crystal & space group & case & functional & remark & result \\
\hline
Ca2PbBr6 & C2/m & +2.4% biaxial strain in the (001) plane, other dimensions held & rVV10 & - & strain energy per atom 4.948 meV atom⁻¹; direction-averaged in-plane stress σ$_{ip}$ (positive for tension) 0.919 GPa \\
alpha-CuInSe$_2$ & - & biaxial ε$_∥$ = +0.8%, (110) plane & PET-OMat-S (machine-learned potential) & - & strain energy per atom 1.017 meV atom⁻¹; direction-averaged in-plane stress σ$_{ip}$ (positive for tension) 0.773 GPa \\
CaMg$_2$Ag$_2$ & I4/mmm & biaxial ε$_∥$ = +1%, (100) plane & r2SCAN & doubtful: the k-mesh, or the interpolation on it, may be too coarse & strain energy per atom 0.909 meV atom⁻¹; direction-averaged in-plane stress σ$_{ip}$ (positive for tension) 0.600 GPa \\
GaAl$_2$N$_3$ & Imm2 & uniaxial strain ε = +0.75% along [001] & r2SCAN & - & strain energy per atom 0.318 meV atom⁻¹; uniaxial stress σ (positive in tension) 1.432 GPa \\
KF & Fm-3m & -1.6% biaxial strain in the (111) plane & PET-OMAD-S (machine-learned potential) & - & strain energy per atom 1.622 meV atom⁻¹; direction-averaged in-plane stress σ$_{ip}$ (positive for tension) -0.881 GPa \\
MgCN$_2$ & R$\bar{3}$m & biaxial ε$_∥$ = +0.5%, (11$\bar{2}$0) plane & r2SCAN & - & strain energy per atom 0.413 meV atom⁻¹; direction-averaged in-plane stress σ$_{ip}$ (positive for tension) 1.507 GPa \\
B3As2Sb & Imm2 & +1.5% uniaxial strain along [010] & LDA & - & strain energy per atom 2.762 meV atom⁻¹; uniaxial stress σ (positive in tension) 4.003 GPa \\
Zn$_3$S$_2$Se & R3m & biaxial ε$_∥$ = +1.5%, (0001) plane & PBEsol+U & - & strain energy per atom 3.693 meV atom⁻¹; direction-averaged in-plane stress σ$_{ip}$ (positive for tension) 2.136 GPa \\
Ba$_2$V$_2$Se$_2$OF$_2$ & I4/mmm & uniaxial strain ε = +0.75% along [100] & SevenNet-0 (machine-learned potential) & not the ground state & strain energy per atom 0.231 meV atom⁻¹; uniaxial stress σ (positive in tension) 0.476 GPa \\
β-Si$_3$N$_4$ & P6$_3$/m & uniaxial strain ε = +1% along [0001] & r2SCAN & - & strain energy per atom 1.678 meV atom⁻¹; uniaxial stress σ (positive in tension) 5.149 GPa \\
Al2NP & R3m & -4.5% biaxial strain in the (0001) plane & rSCAN & - & strain energy per atom 50.24 meV atom⁻¹; direction-averaged in-plane stress σ$_{ip}$ (positive for tension) -12.38 GPa \\
BeCdSeTe & Pmm2 & uniaxial strain ε = +0.5% along [001] & r2SCAN & - & strain energy per atom 0.093 meV atom⁻¹; uniaxial stress σ (positive in tension) 0.268 GPa \\
Cd$_3$Hg$_3$Se$_5$Te & P3m1 & biaxial ε$_∥$ = -1%, (10$\bar{1}$0) plane & LDA & - & strain energy per atom 1.132 meV atom⁻¹; direction-averaged in-plane stress σ$_{ip}$ (positive for tension) -0.664 GPa \\
Cu$_2$ZnGeTe$_4$ & I$\bar{4}$ & biaxial ε$_∥$ = -1%, (001) plane & MACE-MPA-0 (machine-learned potential) & - & strain energy per atom 0.880 meV atom⁻¹; direction-averaged in-plane stress σ$_{ip}$ (positive for tension) -0.497 GPa \\
hexagonal CdTe & - & uniaxial strain ε = +1% along [0001] & PBEsol & - & strain energy per atom 0.474 meV atom⁻¹; uniaxial stress σ (positive in tension) 0.562 GPa \\
Mg$_4$TeSe$_3$ & Pm$\bar{3}$m & biaxial ε$_∥$ = -2%, (111) plane & mBEEF & - & strain energy per atom 8.031 meV atom⁻¹; direction-averaged in-plane stress σ$_{ip}$ (positive for tension) -2.958 GPa \\